{"formula": "Ga8As3Sb5", "sg": "Amm2", "xc": "HSE06 hybrid DFT", "calculated maximum gap around the Fermi energy [eV]": 0.652, "calculated energy gap between occupied and unoccupied states [eV]": 0.652}
{"formula": "C2HfN2Ti3", "sg": "No. 166", "case": "neutral vacant Ti site (Va_Ti) (next to 3 C and 3 N), calculated in a cell of 32 atoms", "xc": "r2SCAN meta-GGA", "D(E) averaged from about 0.4 eV below to about 0.4 eV above EF [states/eV per atom]": 0.257}
{"formula": "Cd7Se6Te", "sg": "No. 160", "xc": "r2SCAN meta-GGA", "calculated maximum gap around the Fermi energy [eV]": 0.418, "calculated energy gap between occupied and unoccupied states [eV]": 0.418}
{"formula": "Ag2HgGeS3Se", "sg": "Cm", "case": "Ga substituting for Hg, 1 in 4", "xc": "r2SCAN+D3(BJ)", "calculated maximum gap around the Fermi energy [eV]": 0.293, "calculated energy gap between occupied and unoccupied states [eV]": 0.000}
{"formula": "Cd5HgSeTe5", "sg": "No. 156", "case": "Hg-site Zn (Zn_Hg), 1/4 substitution", "xc": "vdW-DF3-opt2", "remark": "doubtful: it includes the strain energy of another functional's geometry", "substitution energy [eV]": -0.67}
{"formula": "AuAg14Bi", "sg": "Amm2", "xc": "BLYP", "D(E) averaged from about 0.4 eV below to about 0.4 eV above EF [states/eV per atom]": 0.290}
{"formula": "Ir2Ta", "sg": "No. 2", "xc": "r2SCAN meta-GGA", "cell volume per atom [Å3/atom]": 15.4}
{"formula": "AlCo2Ta(110) slab", "sg": "No. 225", "case": "film 4.2 angstroms in thickness", "xc": "EAM (force field)", "specific surface energy [J/m²]": 1.51}
{"formula": "Ca2Nb3O8", "sg": "C2/m", "case": "neutral Nb vacancy (site 2 of 2), 26-atom cell, from the pure elements", "xc": "DFT (PBEsol)", "remark": "doubtful: a missing or small moment may come from starting with too little spin, or none", "defect formation enthalpy ΔHf [eV]": 0.47}
{"formula": "AgSr2(101) slab", "sg": "No. 140", "case": "film 13.2 angstroms in thickness", "xc": "PET-MAD-S 1.6 (machine-learned potential)", "specific surface energy [J/m²]": 0.46}
{"formula": "BiBr6Li2Na", "sg": "No. 146", "case": "neutral Bi on the Li site (Bi_Li) (site 1 of 2), 40-atom simulation cell, with respect to the elemental phases", "xc": "HSE06 hybrid DFT", "remark": "doubtful: it includes the strain energy of another functional's geometry", "defect formation enthalpy ΔHf [eV]": 4.08}
{"formula": "ScIn3GaN5", "sg": "R3m", "case": "(11-20) surface, 5.2 Å film", "xc": "PET-OMat-S (machine-learned potential)", "specific surface energy [J/m²]": 1.37}